Simulation summary

Crystal, Symmetry, System, Theory, Remark, Result
CdGeCl6, #148, at the lattice parameters of CdSnCl6, SevenNet-0+D3(BJ) (machine-learned potential), -, B_0 19 GPa
Mg2Cd2TeSe3, #8, -, PET-OMAD-S (machine-learned potential), -, B_0 45 GPa
trirutile magnesium ditantalate, -, "under biaxial strain of -4.5% in the (001) plane, other dimensions fixed", r²SCAN, doubtful, average electron effective mass 1.33 m_e
FeAlGe, #131, -, SevenNet-0 (machine-learned potential), without LO-TO splitting, highest Γ-point phonon frequency 325 1/cm